Calculated properties

An In atom (bonded to 5 O; to 4 O without the defect; 2.61 Å from the defect) at interstitial H (charge -1; as a hydroxyl; nearest metals Zn at 2.3 Å, Zn at 2.3 Å, Zn at 2.5 Å, In at 2.6 Å and Ga at 2.7 Å) in amorphous indium gallium zinc oxide with an atomic ratio of In:Ga:Zn = 5:1:6 was studied in r2SCAN (remark: not checked against measurements; a learned potential made the glass; it may ionize in a larger cell; metals trap two of the electrons, and in HSE06 such forms are almost never as stable as charge +1; includes a lasting rearrangement of the glass; without the cell's charged background, about 0.2 eV higher per unit of positive charge; with the core hole its sign may differ), where its initial-state chemical shift of the In 1s binding energy from its mean in the defect-free film equals -0.09 eV and its initial-state chemical shift of the In 1s XPS binding energy from the same atom's defect-free value equals -0.17 eV. An In atom (bonded to 6 O; to 5 O without the defect; 3.69 Å from the defect) at interstitial H (charge +1; as a hydroxyl; nearest metals In at 2.6 Å, In at 2.6 Å, In at 2.7 Å, In at 3.2 Å and In at 3.5 Å) in amorphous indium gallium zinc oxide with an atomic ratio of In:Ga:Zn = 4:1:1 was studied in r2SCAN (remark: not checked against measurements; a learned potential made the glass; the structure isn't a minimum in HSE06; without the cell's charged background, about 0.2 eV higher per unit of positive charge; with the core hole its sign may differ), where its initial-state chemical shift of the In 1s binding energy from its mean in the defect-free film equals 0.33 eV and its initial-state chemical shift of the In 1s XPS binding energy from the same atom's defect-free value equals -0.01 eV. Within r2SCAN, an In atom (bonded to 5 O; 3.50 Å from the defect) at interstitial H (charge -1; as H on metal; nearest metals Ga at 1.6 Å, In at 2.2 Å, Ga at 3.0 Å, Zn at 3.0 Å and Ga at 3.3 Å) in amorphous indium gallium zinc oxide with an atomic ratio of In:Ga:Zn = 2:3:1 (remark: not checked against measurements; a learned potential made the glass; usually not the lowest form at this charge; includes a lasting rearrangement of the glass; without the cell's charged background, about 0.2 eV higher per unit of positive charge; with the core hole its sign may differ) is found to have an initial-state chemical shift of the In 1s binding energy from its mean in the defect-free film of 0.51 eV and an initial-state chemical shift of the In 1s XPS binding energy from the same atom's defect-free value of 0.05 eV. Within r2SCAN, an In atom (bonded to 5 O; to 6 O without the defect; 3.88 Å from the defect) at an O vacancy holding two H (charge 0; as two H on metals; the missing O was bonded to 3 In and 1 Zn; nearest metals In at 1.9 Å, In at 2.5 Å, In at 2.5 Å, Zn at 2.6 Å and In at 3.6 Å) in amorphous In-Ga-Zn oxide (In:Ga:Zn = 5:1:3) (remark: not checked against measurements; a learned potential made the glass; with the core hole its sign may differ) is found to have an initial-state chemical shift of the In 1s binding energy from its mean in the defect-free film of -0.37 eV and an initial-state chemical shift of the In 1s XPS binding energy from the same atom's defect-free value of -0.41 eV. Within r2SCAN, an In atom (bonded to 6 O; 3.80 Å from the defect) at interstitial H (charge -1; as a hydroxyl; nearest metals In at 2.4 Å, In at 2.5 Å, In at 2.6 Å, In at 2.9 Å and In at 3.1 Å) in amorphous indium gallium zinc oxide with an atomic ratio of In:Ga:Zn = 10:1:1 (remark: not checked against measurements; a learned potential made the glass; it may ionize in a larger cell; metals trap two of the electrons, and in HSE06 such forms are almost never as stable as charge +1; without the cell's charged background, about 0.2 eV higher per unit of positive charge; with the core hole its sign may differ) is found to have an initial-state chemical shift of the In 1s binding energy from its mean in the defect-free film of 0.00 eV and an initial-state chemical shift of the In 1s XPS binding energy from the same atom's defect-free value of -0.03 eV. An In atom (bonded to 6 O; 2.63 Å from the defect) at interstitial H (charge +1; as a hydroxyl; nearest metals In at 2.6 Å, In at 2.7 Å, In at 2.7 Å, In at 2.8 Å and In at 3.0 Å) in amorphous In-Zn oxide (In:Zn = 5:1) was studied in r2SCAN (remark: not checked against measurements; a learned potential made the glass; without the cell's charged background, about 0.2 eV higher per unit of positive charge; with the core hole its sign may differ), where its initial-state chemical shift of the In 1s binding energy from its mean in the defect-free film equals -0.09 eV and its initial-state chemical shift of the In 1s XPS binding energy from the same atom's defect-free value equals 0.31 eV. Within r2SCAN, an In atom (bonded to 6 O; 3.91 Å from the defect) at interstitial H (charge +1; as a hydroxyl; nearest metals In at 2.7 Å, In at 2.8 Å, In at 2.8 Å, Ga at 3.0 Å and In at 3.2 Å) in amorphous In-Ga oxide (In:Ga = 3:1) (remark: not checked against measurements; a learned potential made the glass; includes a lasting rearrangement of the glass; without the cell's charged background, about 0.2 eV higher per unit of positive charge; with the core hole its sign may differ) is found to have an initial-state chemical shift of the In 1s binding energy from its mean in the defect-free film of 0.41 eV and an initial-state chemical shift of the In 1s XPS binding energy from the same atom's defect-free value of -0.03 eV. An In atom (neighbours O at 2.11, 2.15, 2.21, 2.25 and 2.31 Å; H at 1.90 Å; nearest metal In at 3.18 Å; 1.9 Å from the defect) at interstitial H (charge -1; as H on metal; nearest metals In at 1.9 Å, In at 2.0 Å, In at 2.8 Å, In at 2.8 Å and In at 3.1 Å) in amorphous-phase In2O3 was studied in r2SCAN (remark: not checked against measurements; a learned potential made the glass; usually not the lowest form at this charge; includes a lasting rearrangement of the glass; without the cell's charged background, about 0.2 eV higher per unit of positive charge; with the core hole its sign may differ), where its initial-state chemical shift of the In 1s binding energy from its mean in the defect-free film equals 0.01 eV and its initial-state chemical shift of the In 1s XPS binding energy from the same atom's defect-free value equals -0.16 eV. An In atom (bonded to 4 O; 2.44 Å from the defect) at interstitial H (charge +1; as a hydroxyl; nearest metals Ga at 2.4 Å, In at 2.4 Å, In at 2.7 Å, Zn at 2.8 Å and Zn at 3.0 Å) in amorphous indium gallium zinc oxide with an atomic ratio of In:Ga:Zn = 2:1:2 was studied in r2SCAN (remark: not checked against measurements; a learned potential made the glass; without the cell's charged background, about 0.2 eV higher per unit of positive charge; with the core hole its sign may differ), where its initial-state chemical shift of the In 1s binding energy from its mean in the defect-free film equals 0.39 eV and its initial-state chemical shift of the In 1s XPS binding energy from the same atom's defect-free value equals 0.45 eV. Within r2SCAN, an In atom (bonded to 5 O and 1 H; to 6 O without the defect; 2.27 Å from the defect) at an O vacancy holding two H (charge +2; as one H on metal and a hydroxyl; the missing O was bonded to 2 In and 1 Ga; nearest metals Ga at 1.9 Å, In at 2.0 Å, In at 2.3 Å, Ga at 3.3 Å and Zn at 3.6 Å) in a-InGaZnO4 obtained at a quenching rate of 3 K ps⁻¹ (remark: not checked against measurements; a learned potential made the glass; without the cell's charged background, about 0.2 eV higher per unit of positive charge; with the core hole its sign may differ) is found to have an initial-state chemical shift of the In 1s binding energy from its mean in the defect-free film of 0.68 eV and an initial-state chemical shift of the In 1s XPS binding energy from the same atom's defect-free value of 0.70 eV. Within r2SCAN, an In atom (bonded to 6 O; to 5 O without the defect; 2.04 Å from the defect) at an O vacancy holding one H (charge +1; as H on metal; the missing O was bonded to 3 In and 1 Zn; nearest metals In at 2.0 Å, In at 2.3 Å, In at 2.5 Å, Zn at 2.6 Å and Zn at 2.6 Å) in amorphous oxide of In and Zn in the atomic ratio 1:1 (remark: not checked against measurements; a learned potential made the glass; without the cell's charged background, about 0.2 eV higher per unit of positive charge; with the core hole its sign may differ) is found to have an initial-state chemical shift of the In 1s binding energy from its mean in the defect-free film of -0.24 eV and an initial-state chemical shift of the In 1s XPS binding energy from the same atom's defect-free value of -0.52 eV. An In atom (with a share of the trapped electrons; neighbours O at 2.21, 2.23, 2.28 and 2.49 Å; nearest metal Zn at 2.86 Å; 4.08 Å from the defect) at interstitial H (charge -1; as a hydroxyl; nearest metals Ga at 2.3 Å, Ga at 2.4 Å, Zn at 2.6 Å, Zn at 2.6 Å and Zn at 2.6 Å) in amorphous indium gallium zinc oxide with an atomic ratio of In:Ga:Zn = 2:1:1 was studied in r2SCAN (remark: not checked against measurements; a learned potential made the glass; it may ionize in a larger cell; metals trap two of the electrons, and in HSE06 such forms are almost never as stable as charge +1; without the cell's charged background, about 0.2 eV higher per unit of positive charge; with the core hole its sign may differ), where its initial-state chemical shift of the In 1s binding energy from its mean in the defect-free film equals 0.25 eV and its initial-state chemical shift of the In 1s XPS binding energy from the same atom's defect-free value equals 0.05 eV. Within r2SCAN, an In atom (bonded to 5 O; 2.65 Å from the defect) at interstitial H (charge +1; as a hydroxyl; nearest metals Zn at 2.3 Å, Zn at 2.4 Å, Zn at 2.5 Å, Zn at 2.6 Å and In at 2.7 Å) in amorphous In-Ga-Zn oxide (In:Ga:Zn = 1:1:4) (remark: not checked against measurements; a learned potential made the glass; without the cell's charged background, about 0.2 eV higher per unit of positive charge; with the core hole its sign may differ) is found to have an initial-state chemical shift of the In 1s binding energy from its mean in the defect-free film of 0.08 eV and an initial-state chemical shift of the In 1s XPS binding energy from the same atom's defect-free value of 0.45 eV. An In atom (bonded to 5 O; 2.61 Å from the defect) at an O vacancy holding two H (charge +2; as one H on metal and a hydroxyl; the missing O was bonded to 3 In and 1 Ga; nearest metals Ga at 1.7 Å, In at 2.3 Å, In at 2.6 Å, In at 2.9 Å and In at 3.3 Å) in amorphous In-Ga-Zn oxide (In:Ga:Zn = 3:1:1) was studied in r2SCAN (remark: not checked against measurements; a learned potential made the glass; without the cell's charged background, about 0.2 eV higher per unit of positive charge; with the core hole its sign may differ), where its initial-state chemical shift of the In 1s binding energy from its mean in the defect-free film equals 0.70 eV and its initial-state chemical shift of the In 1s XPS binding energy from the same atom's defect-free value equals 0.45 eV. Within r2SCAN, an In atom (bonded to 6 O; 3.94 Å from the defect) at interstitial H (charge +1; as a hydroxyl; nearest metals In at 2.6 Å, Zn at 2.6 Å, In at 2.7 Å, In at 3.1 Å and In at 3.2 Å) in amorphous In-Zn oxide (In:Zn = 2:1) (remark: not checked against measurements; a learned potential made the glass; includes a lasting rearrangement of the glass; without the cell's charged background, about 0.2 eV higher per unit of positive charge; with the core hole its sign may differ) is found to have an initial-state chemical shift of the In 1s binding energy from its mean in the defect-free film of 0.55 eV and an initial-state chemical shift of the In 1s XPS binding energy from the same atom's defect-free value of 0.10 eV. An In atom (bonded to 6 O; to 5 O without the defect; 2.77 Å from the defect) at interstitial H (charge +1; as a hydroxyl; nearest metals Zn at 2.5 Å, Zn at 2.7 Å, Ga at 2.8 Å, In at 2.8 Å and In at 2.9 Å) in amorphous indium gallium zinc oxide with an atomic ratio of In:Ga:Zn = 2:2:1 was studied in r2SCAN (remark: not checked against measurements; a learned potential made the glass; without the cell's charged background, about 0.2 eV higher per unit of positive charge; with the core hole its sign may differ), where its initial-state chemical shift of the In 1s binding energy from its mean in the defect-free film equals 0.03 eV and its initial-state chemical shift of the In 1s XPS binding energy from the same atom's defect-free value equals 0.40 eV.